{"compound": "VYO4", "space_group": "I41/amd", "system": "Zn_V, 1 out of 8", "experiment": "undoped VYO4 (I41/amd): optical gap = 4.0 eV (approximate absorption edge)", "method": "GGA-PBEsol", "calculated maximum bandgap in the neighbourhood of the Fermi energy [eV]": 2.530, "calculated ε(lowest unoccupied) − ε(highest occupied) [eV]": 0.000}
{"compound": "chalcopyrite ZnGeP2", "space_group": "I-42d", "system": "Se substituting for P, 1 in 16", "experiment": "undoped ZnGeP2 (I-42d): band gap = 2.2 eV", "method": "LDA", "calculated maximum bandgap in the neighbourhood of the Fermi energy [eV]": 0.600, "calculated ε(lowest unoccupied) − ε(highest occupied) [eV]": 0.000}